{"compound": "trigonal Hg2SSe", "space_group": "P3m1, no. 156", "system": "biaxially strained by -1.2% in the (0001) plane", "method": "PET-MAD-S 1.6 (machine-learned potential)", "strain energy E_s [meV per atom]": 1.965, "⟨σ_∥⟩ (tension positive) [GPa]": -0.944}
{"compound": "SnGe4SSe4", "space_group": "C2/m", "system": "+1.5% biaxial strain in the (001) plane, other dimensions held", "method": "PBEsol", "strain energy E_s [meV per atom]": 4.664, "⟨σ_∥⟩ (tension positive) [GPa]": 2.305}
{"compound": "Ba2HfZrO6", "space_group": "Fm-3m", "system": "-1.5% uniaxial strain along [110]", "method": "PET-OMAD-S+D3(BJ) (machine-learned potential)", "strain energy E_s [meV per atom]": 2.400, "uniaxial stress (tension positive) [GPa]": -3.632}
{"compound": "orthorhombic MoW2O9", "space_group": "Cmmm, no. 65", "system": "biaxially strained by -3% in the (100) plane", "method": "MACE-MPA-0 (machine-learned potential)", "strain energy E_s [meV per atom]": 39.79, "⟨σ_∥⟩ (tension positive) [GPa]": -14.41}